Calculated properties

When substitutional Ag on the Au site in BaMgAu2Ga (space group I-4m2, No. 119) (1 in 10) is calculated with r2SCAN+SOC (remark: doubtful: it includes the strain energy of another functional's geometry), the substitution energy E_sub is 1.02 eV.

When substitutional Sn on the Zr site in zirconium disilicide (space group C2/c, No. 15) (1 in 10) is calculated with OFR2 (remark: doubtful: it includes the strain energy of another functional's geometry), the substitution energy E_sub is 4.94 eV.

When substitutional Cl on the O site (3-fold site) in Na2CoSnO4 (space group P2/m, No. 10) (1 in 16) is calculated with DFT-PBEsol, the substitution energy E_sub is 1.97 eV.

When S substituting for Cl in SmBi2O4Cl (space group P4/mmm) (1 in 4) is calculated with PET-OMat-S (machine-learned potential), the substitution energy E_sub is 2.41 eV.

When substitutional Zn on the Ga site in Nb3GaC2 (space group P6_3/mmc, No. 194) (1 in 8) is calculated with DFT-PBEsol, the substitution energy E_sub is 0.63 eV.

When substitutional Ge on the Al site in Sr2CaPt7Al2 (space group C2/m, No. 12) (1 in 6) is calculated with OFR2 (remark: doubtful: it includes the strain energy of another functional's geometry), the substitution energy E_sub is 0.91 eV.

When substitutional Br on the Te site (site 1 of 3) in Ba2AlTe4 (space group P2_1/m, No. 11) (1 in 16) is calculated with DFT-r2SCAN (remark: doubtful), the substitution energy E_sub is -0.92 eV.

When substitutional Y on the In site in indium(II) sulfide (space group Pnnm, No. 58) (1 in 16) is calculated with DFT-HSE06, the substitution energy E_sub is -2.09 eV.